Calculated properties

When Hf6Mn7Cd8 (space group P-1) is calculated with r2SCAN, the bulk modulus is 78 GPa.
When brannerite-type CoV2O6 is calculated with r2SCAN+U+rVV10, the bulk modulus is 100 GPa.
We ran r2SCAN on HfZr2WC4 (space group R-3m) and found that its bulk modulus is 273 GPa.
We ran r2SCAN on MgAgAs-type ScAuSn and found that its bulk modulus is 101 GPa.
When Ca2HfGeO6 (space group P2_1/c, No. 14) is calculated with r2SCAN, the bulk modulus is 188 GPa.
When RaThSbS (space group P4/nmm, No. 129) is calculated with r2SCAN+rVV10, the bulk modulus is 61 GPa.
When NaCu2Ta4O12 (space group P-4m2) is calculated with r2SCAN, the bulk modulus is 193 GPa.
We ran r2SCAN on Mn2Ga3 (space group P4/m, No. 83) and found that its bulk modulus is 90 GPa.